Within HSE06 ΔSCF on r2SCAN+rVV10 geometries, a Ti atom (in Cl3Ti; bonded to 3 Cl, and to P of the surface) of the adsorbed product of the step TiCl4 → TiCl3* + Cl* on clean (110) surface of InP (at a coverage of 0.68/nm²) (remark: its lab check passed, but had no case like this; its calibration, in a metal, may not carry over; the product may have lower forms; less sure, as electrons probably drifted into a level that the hole pulls down; less sure for a transition metal in a compound) is found to have a Ti 2p3/2 core-level binding energy (CLBE, from the surface's pre-adsorption vacuum level, aligned to one measured peak) of 461.50 eV.
A surface Ti atom (bonded to 6 O; 1.4 Å below the adsorbate-free surface's top heavy atom) beside intact adsorbed Si(nPr)(OMe)3 on surface-hydroxylated anatase TiO$_2$(001) (4.7 OH_t/nm²) (at a coverage of 0.78/nm²) was studied in r2SCAN ΔSCF on r2SCAN+rVV10 geometries (remark: its lab check passed, but had no case like this; the real surface's full reconstruction is left out; its calibration, in a metal, may not carry over; less sure for a transition metal in a compound), where its Ti 2p3/2 core-level binding energy (CLBE, from the surface's pre-adsorption vacuum level, aligned to one measured peak) equals 463.32 eV.
Within PBEsol ΔSCF on r2SCAN+rVV10 geometries, a Ti atom (in Cl3Ti; bonded to 3 Cl, and to 3 O of the surface) of the adsorbed product of the step O-H* + TiCl4 → O-TiCl3* + HCl on a-Ta$_2$O$_5$ (4.7 OH/nm²) (at a coverage of 0.79/nm²) (remark: its lab check passed, but had no case like this; one small patch, and a learned potential made the glass; the surface is metastable, as it has a lower form; its calibration, in a metal, may not carry over; the product may have lower forms; less sure, as electrons probably drifted into a level that the hole pulls down; less sure for a transition metal in a compound) is found to have a Ti 2p3/2 core-level binding energy (CLBE, from the surface's pre-adsorption vacuum level, aligned to one measured peak) of 462.39 eV.
A Ti atom (in Cl3Ti; bonded to 3 Cl, and to 3 Ir of the surface) of the adsorbed product of the step TiCl4 → TiCl3* + Cl* on bare (111)-oriented iridium surface (at a coverage of 0.98/nm²) was studied in RPBE ΔSCF on r2SCAN+rVV10 geometries (remark: its lab check passed, but had no case like this; its calibration, in a metal, may not carry over; the product may have lower forms; less sure for a transition metal in a compound), where its Ti 2p3/2 core-level binding energy (CLBE, Fermi-level reference, aligned to one measured peak) equals 455.09 eV.